Simulation summary

We ran DFT-r2SCAN on the 99Ru Mössbauer spectrum of Nb2Ru5SnB2 [P4/mbm] and found that its mean isomer shift against Ru metal is -0.27 mm/s.

When the 99Ru Mössbauer spectrum of V4Ru3Pt2 [C2/m] is calculated with DFT-r2SCAN, the mean isomer shift against Ru metal is 0.00 mm/s.